Calculated properties

Crystal, Space group, System, Method, Remark, A_iso(⁸⁹Y) [MHz], Anisotropic ⁸⁹Y hyperfine parameter b (A∥ = a + 2b) [MHz]
cubic Y2O3, Ia-3, "Si on Y's site next to a vacancy of O, charge 0, spin 1/2, on the Y site with 6 O at a mean 2.28 Å, about C1 symmetry, nucleus: Y with 5 O at 2.14 to 2.36 Å, 3.83 Å from the atom with the most spin", DD-PBE0 on HSE06 geometries, this charge is never the stable one; the isotropic part lacks core polarization, -10.6, -1.35